Simulation summary

| formula | space group | system | theory | remark | lattice thermal conductivity perpendicular to the c axis at 300 K [W/mK] | κ_L ∥ c at 300 K [W/mK] |
|---|---|---|---|---|---|---|
| 4H-SiC | P63mc | interstitial P, 4H polytype, charge +1, no free-carrier scattering, 1e20 defects/cm³ | PBEsol (partly with r2SCAN force constants) + T-matrix and Boltzmann transport | the same calculation in r2SCAN missed its lab check on dopants that give free carriers; the defect's scattering is probably a little low; from a small supercell, whose images affect the defect strongly | 151 | 135 |